Crystal  Symmetry  Method  Energy of formation [eV per atom]
SiGe  Cm, no. 8  PET-OMat-S (machine-learned potential)  0.0
Li2SrV2O7  Cmcm, no. 63  PBE+U  -2.6